Simulation summary

monoclinic AcCeCs2S4 in P2/m, no. 10 was studied in r2SCAN+rVV10, where its average Bader volume per Cs atom equals 38.3 Å3, its average Bader volume per Ce atom equals 21.2 Å3, its average Bader volume per Ac atom equals 25.1 Å3 and its average Bader volume per S atom equals 35.4 Å3.